dissociation of adsorbed SiFI into adsorbed SiI and F on the Ni/Si-terminated NiSi(111) surface
functional: rev-vdW-DF2
F–Si distance in the transition state, breaking bond: 2.21 angstrom
magnitude of the imaginary frequency at the transition state in the rigid-slab approximation: 123 cm-1
q_Bader(ads) at the TS: -0.72 e
ZPE correction to the forward barrier: -0.02 eV

the reaction SiF* + H* → HF* + Si* on Mo/Si-terminated tetragonal MoSi2(110)
functional: rev-vdW-DF2
remark: a lower path, on which other bonds change too, may exist
F–Si distance in the transition state, breaking bond: 2.05 angstrom
F···H distance in the TS geometry (bond making): 1.26 angstrom
magnitude of the imaginary frequency at the transition state in the rigid-slab approximation: 1200 cm-1
q_Bader(ads) at the TS: -0.15 e
ZPE correction to the forward barrier: -0.08 eV

loss of one F atom from adsorbed SiF4 to the Mo(321) surface, leaving SiF3* and F*
functional: rev-vdW-DF2
remark: the saddle is mainly another motion than the bond's breaking
F–Si distance in the transition state, breaking bond: 1.62 angstrom
magnitude of the imaginary frequency at the transition state in the rigid-slab approximation: 84 cm-1
q_Bader(ads) at the TS: -0.31 e
ZPE correction to the forward barrier: -0.03 eV

the reaction SiF2I* → SiFI* + F* on Si-terminated C49-TiSi2(021) (axes a < c < b)
functional: rev-vdW-DF2
F–Si distance in the transition state, breaking bond: 2.09 angstrom
magnitude of the imaginary frequency at the transition state in the rigid-slab approximation: 182 cm-1
q_Bader(ads) at the TS: -0.82 e
ZPE correction to the forward barrier: -0.05 eV

SiHF2* → SiHF* + F* step on ruthenium/silicon-terminated CsCl-type RuSi(110)
functional: rev-vdW-DF2
F–Si distance in the transition state, breaking bond: 2.75 angstrom
magnitude of the imaginary frequency at the transition state in the rigid-slab approximation: 51 cm-1
q_Bader(ads) at the TS: -0.43 e
ZPE correction to the forward barrier: -0.01 eV

SiF2* → SiF* + F* on the Si-terminated CoSi2(111) surface
functional: rev-vdW-DF2
F–Si distance in the transition state, breaking bond: 2.41 angstrom
magnitude of the imaginary frequency at the transition state in the rigid-slab approximation: 117 cm-1
q_Bader(ads) at the TS: -0.52 e
ZPE correction to the forward barrier: -0.03 eV

SiF(a) → F(a) + Si(a) on the NiSi2(111) surface terminated by Si
functional: rev-vdW-DF2
F–Si distance in the transition state, breaking bond: 1.84 angstrom
magnitude of the imaginary frequency at the transition state in the rigid-slab approximation: 145 cm-1
q_Bader(ads) at the TS: -0.25 e
ZPE correction to the forward barrier: -0.03 eV

SiH3F* → SiH3* + F* on the Si-terminated NbSi2(10-12) surface
functional: rev-vdW-DF2
F–Si distance in the transition state, breaking bond: 2.08 angstrom
magnitude of the imaginary frequency at the transition state in the rigid-slab approximation: 186 cm-1
q_Bader(ads) at the TS: -0.90 e
ZPE correction to the forward barrier: -0.04 eV

loss of one F atom from adsorbed SiH2F to the Ru(0001) surface, leaving SiH2* and F*
functional: rev-vdW-DF2
F–Si distance in the transition state, breaking bond: 2.46 angstrom
magnitude of the imaginary frequency at the transition state in the rigid-slab approximation: 198 cm-1
q_Bader(ads) at the TS: -0.15 e
ZPE correction to the forward barrier: 0.00 eV

SiF* → F* + Si* on Ni-terminated δ-Ni2Si(100) (b < a < c setting)
functional: rev-vdW-DF2
F–Si distance in the transition state, breaking bond: 2.04 angstrom
magnitude of the imaginary frequency at the transition state in the rigid-slab approximation: 185 cm-1
q_Bader(ads) at the TS: -0.15 e
ZPE correction to the forward barrier: -0.03 eV

SiClF3* → SiClF2* + F* on the Si-terminated Mo3Si(110) surface
functional: rev-vdW-DF2
F–Si distance in the transition state, breaking bond: 1.88 angstrom
magnitude of the imaginary frequency at the transition state in the rigid-slab approximation: 66 cm-1
q_Bader(ads) at the TS: -0.83 e
ZPE correction to the forward barrier: -0.05 eV

splitting of surface-bound SiF into adsorbed fluorine and silicon atoms on W(110)
functional: rev-vdW-DF2
F–Si distance in the transition state, breaking bond: 2.13 angstrom
magnitude of the imaginary frequency at the transition state in the rigid-slab approximation: 180 cm-1
q_Bader(ads) at the TS: -0.62 e
ZPE correction to the forward barrier: -0.03 eV

SiFI_ad → SiI_ad + F_ad on IrSi (011) (Si-terminated, axes b < a < c)
functional: rev-vdW-DF2
F–Si distance in the transition state, breaking bond: 2.12 angstrom
magnitude of the imaginary frequency at the transition state in the rigid-slab approximation: 101 cm-1
q_Bader(ads) at the TS: 0.16 e
ZPE correction to the forward barrier: -0.02 eV

the reaction SiClF2* → SiClF* + F* on Si-terminated Mo5Si3(110)
functional: rev-vdW-DF2
F–Si distance in the transition state, breaking bond: 2.07 angstrom
magnitude of the imaginary frequency at the transition state in the rigid-slab approximation: 101 cm-1
q_Bader(ads) at the TS: -0.71 e
ZPE correction to the forward barrier: -0.03 eV

loss of one F atom from adsorbed SiHF2 to the Ir(211) surface, leaving SiHF* and F*
functional: rev-vdW-DF2
F–Si distance in the transition state, breaking bond: 2.41 angstrom
magnitude of the imaginary frequency at the transition state in the rigid-slab approximation: 190 cm-1
q_Bader(ads) at the TS: 0.17 e
ZPE correction to the forward barrier: -0.04 eV

reaction SiFI* → SiI* + F* on Si-terminated ZrSi2(021) (axes c < a < b)
functional: rev-vdW-DF2
F–Si distance in the transition state, breaking bond: 2.18 angstrom
magnitude of the imaginary frequency at the transition state in the rigid-slab approximation: 143 cm-1
q_Bader(ads) at the TS: -0.69 e
ZPE correction to the forward barrier: -0.03 eV